Computed values

corundum (aluminium oxide) by DFT (r2SCAN) => ρ 3.99 g/cm^3, decomposition energy (negative if stable) -314 meV atom⁻¹, cohesive energy 6.45 eV atom⁻¹; vs measured: density 3.9 g/cm³ (trigonal), cohesive energy 6.342 eV per atom (hexagonal, 0 K)
Ba4LaIn4Bi5 in P4nc by r2SCAN+rVV10 => ρ 7.38 g/cm^3, decomposition energy (negative if stable) -4 meV atom⁻¹, cohesive energy 3.48 eV atom⁻¹, density of states at the Fermi level 0.06 per eV per atom
Pt3In7 in Im-3m by DFT (r2SCAN) => ρ 10.74 g/cm^3, decomposition energy (negative if stable) 13 meV atom⁻¹, cohesive energy 3.91 eV atom⁻¹, density of states at the Fermi level 0.19 per eV per atom
Co6Pd5 in P-1 by DFT (r2SCAN) => ρ 10.24 g/cm^3, decomposition energy (negative if stable) 73 meV atom⁻¹, cohesive energy 4.39 eV atom⁻¹, density of states at the Fermi level 0.75 per eV per atom
Sc22Ge20B in I4mm, without spin polarization by DFT (r2SCAN) => ρ 4.99 g/cm^3, cohesive energy 4.86 eV atom⁻¹, density of states at the Fermi level 0.433 per eV per atom
Y2O2(O2) in C2/m by r2SCAN+rVV10 => ρ 5.26 g/cm^3, decomposition energy (negative if stable) -17 meV atom⁻¹, cohesive energy 6.64 eV atom⁻¹
CaPtCu4 in Cmmm by DFT (r2SCAN) => ρ 8.89 g/cm^3, decomposition energy (negative if stable) -1 meV atom⁻¹, cohesive energy 4.24 eV atom⁻¹, density of states at the Fermi level 0.28 per eV per atom
BiInTe in P2_1/m by r2SCAN+rVV10 => ρ 7.37 g/cm^3, decomposition energy (negative if stable) 8 meV atom⁻¹, cohesive energy 2.86 eV atom⁻¹
Sr3Ag2 in R-3 by DFT (r2SCAN) => ρ 4.44 g/cm^3, decomposition energy (negative if stable) -3 meV atom⁻¹, cohesive energy 2.46 eV atom⁻¹, density of states at the Fermi level 0.65 per eV per atom
TaAg8Ge7Si8P24 in Cm by DFT (r2SCAN) => ρ 4.31 g/cm^3, decomposition energy (negative if stable) 69 meV atom⁻¹, cohesive energy 3.76 eV atom⁻¹
Mn2Fe3Al4 in I4/mmm by DFT (r2SCAN) => ρ 5.50 g/cm^3, decomposition energy (negative if stable) 55 meV atom⁻¹, cohesive energy 4.09 eV atom⁻¹, density of states at the Fermi level 0.55 per eV per atom
rhombohedral tin monotelluride by DFT (r2SCAN) => ρ 6.22 g/cm^3, decomposition energy (negative if stable) -37 meV atom⁻¹, cohesive energy 3.03 eV atom⁻¹; vs measured: SnTe (Fm-3m): cohesive energy 568 kJ/mol (heats of formation); SnTe (β, cubic, Fm-3m): density 6.445 g/cm³